DFT results

[r²SCAN+rVV10] KHSO4·H2O [P1]: E_form = -1.47 eV atom⁻¹
[r²SCAN+U] delafossite PdCrO₂: net magnetic moment μ = 0.00 Bohr magnetons per atom
[PBE] K₃FeS₄ [Fmm2]: V/N = 28.4 Å³ per atom
[r2SCAN] calcium nitride bromide [R-3m]: net magnetic moment μ = 0.00 Bohr magnetons per atom
[r2SCAN] Li₃Al₂H₈(BH₄) [P2₁/c]: E_form = -0.23 eV atom⁻¹
[r²SCAN+rVV10] RbAuCl2 [P4/mmm]: D_calc = 4.52 g/cc, cohesive energy per atom = 3.09 eV atom⁻¹
[r²SCAN+U] CoMn(TeO₃)₂ [Pmc2₁]: calculated band gap = 2.77 eV
[r²SCAN+rVV10] Rb3Cu2Ge2Cl13 [Pmm2]: V/N = 24.8 Å³ per atom